Simulation summary

## tetragonal intermetallic LiMgPdSn in P-42m
r2SCAN results
theoretical density: 6.259 g cm⁻³
⟨dNN⟩: 2.775 angstrom
lattice constant a: 6.531 angstrom
c: 6.379 angstrom

## monoclinic intermetallic Nb2CrMn3Ir6 in C2/m
PBEsol results
remark: doubtful
theoretical density: 15.70 g cm⁻³
⟨dNN⟩: 2.629 angstrom
lattice constant a: 9.227 angstrom
b: 5.423 angstrom
c: 6.580 angstrom
conventional unit cell angle β: 91.43 deg